Task: estimate the r2SCAN result for Sn2Ni2CuAg3 [P-4m2].
Answer: DOS within ~0.2 eV of E_F 0.403 states/eV per atom

Task: estimate the PBE result for MoWTe4 [P-3m1].
Answer: electron band mass 0.53 m0

Task: estimate the PBEsol result for ZnCd2S2Se [I-4m2] (biaxially strained by -1% in the (001) plane).
Answer: strain energy 0.988 meV per atom and average in-plane stress (σ_xx + σ_yy)/2 (tensile > 0) -0.582 GPa

Task: estimate the PET-OMat-S (machine-learned potential) result for Sn2HgCdS4 [P3m1] (remark: doubtful: it relaxed to a cell whose proportions differ from the given one's by over 8%).
Answer: bulk modulus 28 GPa

In experiments on TiO2 (anatase, I41/amd), the hole mass is 0.8 m_e (298 K).
Task: estimate the AM05 result for rutile TiO2 [P42/mnm].
Answer: hole effective mass (harmonic mean over directions) 2.723 m0

Q: What does r2SCAN give for RhCuAl [P3m1] (at 9 GPa)?
A: The DOS within ~0.2 eV of E_F is 0.411 states/eV per atom and the avg. Fermi velocity v_F is 6.046 10⁵ m/s.

Task: estimate the r²SCAN+D3(BJ) result for HgZnSTe [P3m1] (+1.5% biaxial strain in the (0001) plane, other dimensions held) (remark: doubtful: the gap is so narrow that the bands may be crossed or inverted).
Answer: computed bandgap energy 0.1 eV

Q: What does MACE-MPA-0 (machine-learned potential) give for GaRu2P [P21] (uniaxial ε_[001] = -3%, ε_⊥ = 0)?
A: The strain energy is 10.37 meV per atom and the uniaxial stress (tension positive) is -8.449 GPa.